DFT results

Ta5VRe4 (space group P4/mmm); PBEsol; formation energy -0.34 eV/atom
Ta3VC4 (space group Cmmm); r2SCAN; formation energy -0.64 eV/atom
PdAu3Al4 (space group R3); r2SCAN; formation energy -0.47 eV/atom
Li2La2Pr4Ga (space group I4/mmm); r2SCAN; formation energy -0.12 eV/atom